{"formula": "La2MgO4", "sg": "Pbam", "case": "no spin", "xc": "r2SCAN+U", "heat of formation [eV/atom]": -3.38}
{"formula": "Cr2InAs3", "sg": "P1, no. 1", "xc": "r2SCAN+rVV10", "atomic volume [Å³ per atom]": 20.4}
{"formula": "Sc3TiMnP5", "sg": "P3m1, no. 156", "xc": "r2SCAN+rVV10", "density [g/cc]": 3.78, "ΔE vs. competing phases [meV per atom]": 41, "cohesion energy [eV/atom]": 5.25, "N(EF) [per eV per atom]": 0.27}
{"formula": "BaAu2GeS4", "sg": "Pban", "xc": "r2SCAN", "compression modulus [GPa]": 30}